First-principles data

Si4O5N2 (amorphous), reaction Si-O + H2 → Si-H + H-O of one molecule with one Si-O bond, at one 1.69 Å bond picked for a low transition state, with the attacked Si bonded to 3 N and 1 O, and the leaving O to 2 Si at an angle of 94° to the bond; r²SCAN+rVV10 (remark: not checked against measurements; a learned potential made the glass); relative energy ΔE of the reactant complex (free gas + empty glass = 0) -0.07 eV